First-principles data

rVV10 run on trigonal Ti3S5Te (P31m) finished: lowest ω_opt(Γ) (< 0 if imaginary) = 93.72 cm^-1
HISS run on monoclinic CsLiMgS2 (C2/m) finished: lowest ω_opt(Γ) (< 0 if imaginary) = 42.69 cm^-1
GGA-PBEsol run on ilmenite-type lithium niobate (R-3), (0001) biaxial strain, ε∥ = +1%, ε⊥ = 0 finished: lowest ω_opt(Γ) (< 0 if imaginary) = 165.9 cm^-1, average ε∞ = 4.468, directionally averaged long-wavelength refractive index = 2.114, birefringence (ne − no) = -0.425 [observed: unstrained LiNbO3 (R3c): electronic permittivity 4.5 (single crystal, at 1060 nm, square of refractive index at 1.06 um), refractive index 2.2 (average index), size of the birefringence 0.086 (single crystal, at 633 nm)]
r²SCAN run on GaAl2P3 (P63mc) finished: lowest ω_opt(Γ) (< 0 if imaginary) = 53.58 cm^-1, direction-averaged lattice contribution to the thermal conductivity at room temperature = 52.59 W m⁻¹ K⁻¹, 300 K lattice thermal conductivity (LTC) transverse to the c axis = 60.95 W m⁻¹ K⁻¹, phonon thermal conductivity along the c-axis at room temperature = 35.85 W m⁻¹ K⁻¹, mean κ_lat of the monoisotopic crystal at room temperature = 53.65 W m⁻¹ K⁻¹
GFN1-xTB (tight binding) run on monoclinic TiNbSe4 (P2/m), under biaxial strain of -1% in the (001) plane (remark: doubtful: it relaxed to a cell whose proportions differ from the given one's by over 8%) finished: lowest ω_opt(Γ) (< 0 if imaginary) = 70.23 cm^-1
r²SCAN run on orthorhombic InGaPAs (Pmc2_1) finished: lowest ω_opt(Γ) (< 0 if imaginary) = 54.51 cm^-1, direction-averaged lattice contribution to the thermal conductivity at room temperature = 25.67 W m⁻¹ K⁻¹, mean κ_lat of the monoisotopic crystal at room temperature = 25.89 W m⁻¹ K⁻¹
r²SCAN run on orthorhombic WMoRhPt (Pmmm) finished: lowest ω_opt(Γ) (< 0 if imaginary) = 104.6 cm^-1, electron-phonon coupling constant λ = 0.570, average distance an electron travels between collisions at room temperature = 7.050 nm
r²SCAN run on rhombohedral Cs4STe (R-3m) finished: lowest ω_opt(Γ) (< 0 if imaginary) = 29.40 cm^-1
r²SCAN run on cubic Cs2SrCdCl6 (Fm-3m), under biaxial strain of +0.8% in the (110) plane finished: lowest ω_opt(Γ) (< 0 if imaginary) = -26.22 cm^-1, average ε∞ = 2.717, directionally averaged long-wavelength refractive index = 1.648
GGA-PBEsol run on hexagonal SrPdSb (P6_3/mmc) finished: lowest ω_opt(Γ) (< 0 if imaginary) = 53.10 cm^-1, phonon-limited in-plane resistivity ρab at room temperature = 27.61 micro-ohm cm, c-axis electron-phonon resistivity at room temperature = 245.4 micro-ohm cm, electron-phonon coupling constant λ = 0.582, average distance an electron travels between collisions at room temperature = 4.444 nm
r²SCAN run on orthorhombic Ca2MgPd2 (Immm), under biaxial strain of +2.4% in the (001) plane finished: lowest ω_opt(Γ) (< 0 if imaginary) = 96.44 cm^-1
GGA-PBEsol run on rhombohedral Cd6S3Se2Te (R3m) finished: lowest ω_opt(Γ) (< 0 if imaginary) = 19.54 cm^-1, direction-averaged lattice contribution to the thermal conductivity at room temperature = 3.741 W m⁻¹ K⁻¹, 300 K lattice thermal conductivity (LTC) transverse to the c axis = 4.137 W m⁻¹ K⁻¹, phonon thermal conductivity along the c-axis at room temperature = 2.950 W m⁻¹ K⁻¹, mean κ_lat of the monoisotopic crystal at room temperature = 3.811 W m⁻¹ K⁻¹